Computed values

Q: What does r2SCAN+rVV10 give for the band of the Si-O stretch of OH bonded to Si (mixed with the motion of the slab's own bonds; 4 modes per cell) at the reacting site after the step O-HfCl3* + glycol → O-HfCl2(OCH2CH2OH)* + HCl (earlier: HfCl4 binds at O-H and loses Cl as HCl) on α-cristobalite SiO2(101) surface with 4.9 single silanol groups per nm² (1.6 nm² cell) (remark: such values missed their lab check in r2SCAN+rVV10; the product may have lower forms)?
A: The harmonic wave number of the lowest-energy mode in the band is 950 cm-1 and the position of the band's highest-lying mode in the harmonic approximation is 980 cm-1.